Calculated properties

Within r2SCAN+rVV10 shifted to the HSE06 gap, Na3Nd2DySe6 [C2/m] is found to have a RI (λ = 589 nm, ⊥ ab plane) of 2.43, an index of refraction for b-polarized light (589 nm) of 2.62 and a refractive index n_a at 589 nm of 2.62.

monoclinic ThTe2I2 [C2/m] was studied in r2SCAN+rVV10 shifted to the HSE06 gap, where its RI at 589 nm (53° from the c axis) equals 2.65, its index of refraction for b-polarized light (589 nm) equals 2.68 and its refractive index at 589 nm for light polarized at 33° to a equals 3.86.

Within r2SCAN+rVV10 shifted to the HSE06 gap, triclinic C12H10ClF3O3 [P-1] is found to have a n (λ = 589 nm, E nearly ⊥ bc) of 1.55, a RI at 589 nm (40° from the c axis) of 1.76 and a refractive index n at 28° from [010] (λ = 589 nm) of 1.92.

Within r2SCAN+rVV10 shifted to the HSE06 gap, CsTlGeSeS2 [C2/m] is found to have an index of refraction for b-polarized light (589 nm) of 2.42, a refractive index at 589 nm for light polarized at 24° to a of 2.49 and a RI at 589 nm (61° from the c axis) of 2.60.

Within r2SCAN+U shifted to the HSE06 gap, orthorhombic perovskite iron titanium trioxide is found to have a refractive index n_a at 589 nm of 2.76, an index of refraction for b-polarized light (589 nm) of 2.68 and a refractive index along the c axis at 589 nm of 2.75. In the lab, FeTiO3 (ilmenite, R-3) shows a refractive index of 2.7 (at 589 nm, in the basal plane).

tetragonal PbSrBr2F2 [P4mm] was studied in r2SCAN shifted to the HSE06 gap, where its n(E ⊥ c) at 589 nm equals 2.07 and its refractive index along the c axis at 589 nm equals 1.97.

Within r2SCAN shifted to the HSE06 gap, monoclinic CaRuP2O8 [C2/m] is found to have a refractive index along the c axis at 589 nm of 1.95, a refractive index n at 3° from [010] (λ = 589 nm) of 2.02 and a n (λ = 589 nm, E nearly ⊥ bc) of 2.05.

Within r2SCAN+rVV10 shifted to the HSE06 gap, monoclinic C10H13ClN2O4 [P21] is found to have a refractive index at 589 nm for light polarized at 32° to a of 1.66, an index of refraction for b-polarized light (589 nm) of 1.70 and a RI at 589 nm (24° from the c axis) of 1.92.

hexagonal IrK3O3 [P63/mmc] was studied in r2SCAN shifted to the HSE06 gap, where its n(E ⊥ c) at 589 nm equals 1.87 and its refractive index along the c axis at 589 nm equals 1.79.

Within r2SCAN+rVV10 shifted to the HSE06 gap, monoclinic Pa2LiK3Se6 [C2/m] is found to have a RI (λ = 589 nm, ⊥ ab plane) of 2.18, an index of refraction for b-polarized light (589 nm) of 2.32 and a refractive index n_a at 589 nm of 2.32.

tetragonal AuKO [I4/mmm] was studied in r2SCAN shifted to the HSE06 gap, where its n(E ⊥ c) at 589 nm equals 2.17 and its refractive index along the c axis at 589 nm equals 1.95.

Within r2SCAN+rVV10 shifted to the HSE06 gap, rhombohedral Pd2RbSe3 [R-3m] is found to have a n(E ⊥ c) at 589 nm of 3.16 and a refractive index along the c axis at 589 nm of 2.85.

Within r2SCAN+rVV10 shifted to the HSE06 gap, monoclinic LaTlSiSe4 [P21] is found to have a refractive index at 589 nm for light polarized at 40° to a of 2.73, an index of refraction for b-polarized light (589 nm) of 2.77 and a RI at 589 nm (22° from the c axis) of 2.80.

Within r2SCAN+rVV10 shifted to the HSE06 gap, CsPH2Cl8 [P-1] is found to have a refractive index at 589 nm for light polarized at 39° to a of 1.75, a refractive index n at 26° from [010] (λ = 589 nm) of 1.76 and a RI at 589 nm (26° from the c axis) of 1.81.

tetragonal PrPS4 [I41/acd] was studied in r2SCAN shifted to the HSE06 gap, where its n(E ⊥ c) at 589 nm equals 2.41 and its refractive index along the c axis at 589 nm equals 2.45.

C8H20Cl4N2Pb [P21/c] was studied in r2SCAN shifted to the HSE06 gap + spin-orbit coupling, where its n (λ = 589 nm, E nearly ⊥ bc) equals 1.77, its index of refraction for b-polarized light (589 nm) equals 1.81 and its RI at 589 nm (8° from the c axis) equals 1.82.

Within r2SCAN+rVV10 shifted to the HSE06 gap, trigonal SnTmRbBr6 [P312] is found to have a n(E ⊥ c) at 589 nm of 2.00 and a refractive index along the c axis at 589 nm of 1.92.

monoclinic NiZnRbCl6 [C2] was studied in r2SCAN+U+rVV10 shifted to the HSE06 gap, where its refractive index at 589 nm for light polarized at 24° to a equals 1.58, its RI at 589 nm (21° from the c axis) equals 1.77 and its index of refraction for b-polarized light (589 nm) equals 2.31.

Pb4GeS5 [I4] was studied in r2SCAN shifted to the HSE06 gap + spin-orbit coupling, where its n(E ⊥ c) at 589 nm equals 4.56 and its refractive index along the c axis at 589 nm equals 4.24.

Within r2SCAN+U+rVV10 shifted to the HSE06 gap, NiOF3 [P-1] is found to have a refractive index at 589 nm for light polarized at 47° to a of 1.78, a refractive index n at 30° from [010] (λ = 589 nm) of 1.85 and a RI at 589 nm (43° from the c axis) of 2.92.

trigonal IrFeSrO6 [P312] was studied in r2SCAN+U shifted to the HSE06 gap, where its n(E ⊥ c) at 589 nm equals 3.56 and its refractive index along the c axis at 589 nm equals 2.34.

Within r2SCAN+rVV10 shifted to the HSE06 gap, orthorhombic La2SrTe4 [Imma] is found to have a refractive index n_a at 589 nm of 3.05, an index of refraction for b-polarized light (589 nm) of 3.01 and a refractive index along the c axis at 589 nm of 3.24.

Within r2SCAN+rVV10 shifted to the HSE06 gap, PbYGaCl6 [P42nm] is found to have a n(E ⊥ c) at 589 nm of 1.96 and a refractive index along the c axis at 589 nm of 2.00.

Within r2SCAN+rVV10 shifted to the HSE06 gap, monoclinic C8H7ClO2 [P21/c] is found to have a refractive index n_a at 589 nm of 1.61, an index of refraction for b-polarized light (589 nm) of 1.77 and a RI (λ = 589 nm, ⊥ ab plane) of 1.89.